First-principles data

DFT-r2SCAN run on (12-30) hexagonal AlHf6NiSb surface (P-6, hexagonal), no spin finished: surface formation energy = 1.99 J/m²
r2SCAN+rVV10 with HSE06 band edges run on potassium selenide (110) (Fm-3m) on a copper tantalum sulfide (110) (P-43m) substrate finished: barrier height for holes going from K2Se to Cu3TaS4 = 0.0726 eV, barrier height for electrons going from Cu3TaS4 to K2Se = 0.186 eV